Task: estimate the DFT-r2SCAN result for Al5N2P3 [R3m] (remark: doubtful: the gap is so narrow that the bands may be inverted).
Answer: conduction-band effective mass 0.20 m₀

Q: What does DFT-PBEsol give for trigonal BiMg2CaAs [P3m1, #156]?
A: The conduction-band effective mass is 0.08 m₀.

Q: What does mBJ give for Cs4ZnAsP [R3m]?
A: The conduction-band effective mass is 0.39 m₀.

Q: What does DFT-r2SCAN give for orthorhombic In2SeS [Pmn21, #31]?
A: The conduction-band effective mass is 0.32 m₀.

Task: estimate the DFT-r2SCAN result for Ge4Sn2S4TeSe [Cm] (remark: doubtful: it relaxed to a cell whose proportions differ from the given one's by over 8%).
Answer: conduction-band effective mass 0.22 m₀

Q: What does AM05 give for orthorhombic AlKRbF5 [Pmmm, #47]?
A: The conduction-band effective mass is 0.59 m₀.

Task: estimate the DFT-HSE06 result for Na4Be4As3P [Imm2] (remark: doubtful).
Answer: conduction-band effective mass 0.53 m₀

Q: What does DFT-PBEsol give for tetragonal Sc2Sr3O5Te [P4/mmm, #123]?
A: The conduction-band effective mass is 0.46 m₀.

Q: What does DFT-r2SCAN give for cubic TiMg6O8 [Fm-3m, #225] (remark: doubtful)?
A: The conduction-band effective mass is 3.06 m₀.

Q: What does TM give for tetragonal PtCa2Se [P4/mmm, #123]?
A: The conduction-band effective mass is 0.16 m₀.

Q: What does DFT-r2SCAN give for tetragonal Au4Cs6BrCl [I4/mmm, #139] (remark: doubtful)?
A: The conduction-band effective mass is 0.50 m₀.

Q: What does DFT-r2SCAN give for monoclinic BiIn4Sb3S12 [Pm, #6]?
A: The conduction-band effective mass is 0.47 m₀.

Task: estimate the DFT (LDA) result for rhombohedral ZnScPO [R-3m, #166].
Answer: conduction-band effective mass 0.98 m₀

Q: What does DFT (LDA) give for monoclinic K2AsBr5 [C2, #5] (remark: doubtful)?
A: The conduction-band effective mass is 0.76 m₀.

Task: estimate the DFT-r2SCAN result for monoclinic Zn2BN2Cl [C2/c, #15].
Answer: conduction-band effective mass 0.38 m₀

Task: estimate the LAK result for rhombohedral ZnHgCd2S4 [R3m, #160].
Answer: conduction-band effective mass 0.15 m₀

Q: What does AK13 give for monoclinic Sn5S3Te2 [C2/m, #12]?
A: The conduction-band effective mass is 0.19 m₀.

Task: estimate the r2SCAN+D3(BJ)-ATM result for rhombohedral BiK2CsF6 [R3, #146].
Answer: conduction-band effective mass 1.56 m₀

Q: What does DFT-r2SCAN give for hexagonal AuLuO2 [P63/mmc, #194]?
A: The conduction-band effective mass is 0.61 m₀.

Q: What does DFT-r2SCAN give for tetragonal Bi2Mg2NaK [P4mm, #99]?
A: The conduction-band effective mass is 0.08 m₀.

Q: What does DFT-PBEsol give for tetragonal TiK2Br4Cl2 [I4/mmm, #139] (remark: doubtful)?
A: The conduction-band effective mass is 1.60 m₀.

Q: What does DFT (LDA) give for rhombohedral HfZnO3 [R3c, #161]?
A: The conduction-band effective mass is 0.40 m₀.

Q: What does optB88-vdW give for TiZrPtSe6 [P312] (remark: doubtful)?
A: The conduction-band effective mass is 1.27 m₀.

Task: estimate the DFT-PBEsol result for orthorhombic Ca2GeSe4 [Ama2, #40].
Answer: conduction-band effective mass 0.39 m₀

Task: estimate the r2SCAN+rVV10 result for orthorhombic TiAg2K2Se4 [C222, #21].
Answer: conduction-band effective mass 0.86 m₀

Q: What does GLLB-SC give for monoclinic YHTe2 [P21/m, #11]?
A: The conduction-band effective mass is 0.68 m₀.

Task: estimate the DFT-PBEsol result for monoclinic Tl2K2Rb3CsTe4 [Pm, #6].
Answer: conduction-band effective mass 0.64 m₀

Task: estimate the DFT-r2SCAN result for monoclinic Ag2Ba4AsP [P2/m, #10] (remark: doubtful).
Answer: conduction-band effective mass 0.34 m₀

Task: estimate the GAM result for ScNaSSe [R3m].
Answer: conduction-band effective mass 1.21 m₀

Task: estimate the DFT-PBEsol result for rhombohedral Zn2HgS3 [R3m, #160].
Answer: conduction-band effective mass 0.10 m₀

Q: What does DFT-r2SCAN give for Cs2TeI6 [Fm-3m]?
A: The conduction-band effective mass is 0.31 m₀.

Q: What does DFT-r2SCAN give for rhombohedral GaHgAsS [R3m, #160]?
A: The conduction-band effective mass is 0.04 m₀.